DFT results

N12-SX predicts that NiHf in R$\bar{3}$m (remark: doubtful: it includes the strain energy of another functional's geometry) has a ΔE relative to P31m of 320.0 meV/atom.